Calculated properties

| formula | space group | system | method | remark | result |
|---|---|---|---|---|---|
| CoRu3Pd4Si4 | No. 121 | - | DFT (PBEsol) | - | ΔH_f -0.41 eV per atom |
| Cd2Hg4STe5 | No. 156 | - | Stillinger-Weber (force field) | without LO-TO splitting | highest optical phonon frequency at Γ 310 cm^-1 |
| YPtZnAl2 | No. 107 | - | DFT (r2SCAN) | - | ΔH_f -0.85 eV per atom |
| barium | No. 229 | (001)-plane biaxial strain: -3% | DFT (PBEsol) | - | average DOS within approximately ±0.2 eV of the Fermi level 1.290 states/eV per atom; Fermi velocity averaged over the Fermi surface 3.810 10⁵ m/s; polarization-averaged intraband plasma energy 3.026 eV; ab-plane unscreened plasma frequency 2.993 eV; free-carrier plasma energy in the c direction 3.093 eV; mean ρ_0 × λ over crystal directions 22.76 10⁻¹⁶ Ω m² |
| Pd5ZnAs | No. 123 | lattice fixed to that of Pd5ZnP | DFT (LDA) | - | average DOS within approximately ±0.2 eV of the Fermi level 0.386 states/eV per atom |
| ordered GeS0.2Se0.4Te0.4 | No. 160 | +2% biaxial (0001) strain at constant perpendicular cell length | PET-OMat-S (machine-learned potential) | - | lowest optical phonon frequency at Γ (imaginary shown as negative) 29.51 cm^-1 |
| ordered Ta0.5Nb0.5As2 | No. 8 | -1.5% uniaxial strain parallel to [001] | DFT (r2SCAN) | - | calculated VBM–CBM gap 0.00 eV |
| Pt2AgAu5 | No. 139 | - | hybrid DFT (HSE06) | - | ΔH_f -0.01 eV per atom |
| ordered Hf0.5Zr0.5O2 | No. 115 | applied [001]–[110] shear of +3% | DFT (r2SCAN) | - | lowest optical phonon frequency at Γ (imaginary shown as negative) 86.90 cm^-1; Tr(κ_L)/3 at room temperature 3.489 W/(m K); 300 K lattice thermal conductivity (LTC) transverse to the c axis 3.762 W/(m K); κ_ph ∥ c at room temperature 2.943 W/(m K); direction-averaged lattice contribution to the thermal conductivity at room temperature with every element isotopically pure 3.493 W/(m K) |
| AuAl | No. 62 | - | vdW-DF | without LO-TO splitting | highest optical phonon frequency at Γ 297 cm^-1 |
| In3Te4 | No. 166 | uniaxial strain ∥ [1-100]: +1.5%, transverse dimensions constant | rVV10 | - | calculated VBM–CBM gap 0.00 eV |
| In4NPAs2 | P-42m | - | GFN1-xTB (tight binding) | - | V/N 24.4 Å³ per atom |
| Y4ZnSi3 | No. 123 | lattice fixed to that of Y4ZnGa3 | mBEEF | - | calculated VBM–CBM gap 0.00 eV |
| NiAl4 | R-3m | - | EAM (force field) | without LO-TO splitting | highest optical phonon frequency at Γ 287 cm^-1 |
| Ga2AlPAs2 | No. 8 | - | GW (G₀W₀@r2SCAN) | - | calculated min. direct gap 2.435 eV |
| Ta2Al | No. 189 | - | DFT (r2SCAN) | - | lowest optical phonon frequency at Γ (imaginary shown as negative) -79.53 cm^-1 |
| ordered ZrSiTe0.5Se0.5 | No. 99 | (110)-plane biaxial strain: -2% | DFT (r2SCAN) | - | average DOS within approximately ±0.2 eV of the Fermi level 0.118 states/eV per atom; elastic strain energy 8.836 meV atom⁻¹; average of the two in-plane principal stresses (tension taken as positive) -3.652 GPa |
| Mg2Cd3O5 | I4/mmm | - | DFT (PBEsol) | - | V/N 11.9 Å³ per atom |
| SrAgO2 | P4/mmm | - | MACE-MPA-0 (machine-learned potential) | - | ΔH_f -1.60 eV per atom |
| ordered Ge0.6Si0.4 | No. 166 | (0001)-plane biaxial strain: +1.5% | DFT (r2SCAN) | - | lowest optical phonon frequency at Γ (imaginary shown as negative) 55.83 cm^-1 |
| IrPt4 | I4/m | - | DFT (PBEsol) | - | ΔH_f 0.05 eV per atom |
| Nb2CSe2 | No. 166 | - | rVV10 | without LO-TO splitting | highest optical phonon frequency at Γ 538 cm^-1 |
| NbRuSi | No. 129 | - | DFT (r2SCAN) | - | average DOS within approximately ±0.2 eV of the Fermi level 0.695 states/eV per atom; polarization-averaged intraband plasma energy 4.224 eV; ab-plane unscreened plasma frequency 4.670 eV; free-carrier plasma energy in the c direction 3.148 eV; mean ρ_0 × λ over crystal directions 10.86 10⁻¹⁶ Ω m²; resistivity–mean free path product in the basal plane 9.248 10⁻¹⁶ Ω m² |
| AgScSnS4 | Imma | - | PET-OMAD-S (machine-learned potential) | - | ΔH_f -0.92 eV per atom |